Q: What does r²SCAN give for Mn3O(CN2)2 (space group R-3m, rhombohedral)?
A: The theoretical density is 3.91 g/cm3, the E_hull (compound itself excluded from the hull) is 22 meV/atom and the energy of cohesion is 5.31 eV/atom.

Task: estimate the r2SCAN+rVV10 result for BaCa2Sb2 (space group I4/mmm, tetragonal).
Answer: theoretical density 4.18 g/cm3, E_hull (compound itself excluded from the hull) 155 meV/atom and energy of cohesion 3.58 eV/atom